DFT results

We ran HSE06 on r2SCAN geometries on α-Ga2O3 (R-3c) with Cl on 2.08% of the O sites (1.3×10²¹ cm⁻³) (periodic array of neutral dopants, at the undoped r2SCAN lattice, no spin-orbit coupling) (remark: this method missed its lab check) and found that its EF − EV is 5.846 eV, its electron optical effective mass is 0.414 m0 and its unscreened Drude plasma energy is 2.08 eV.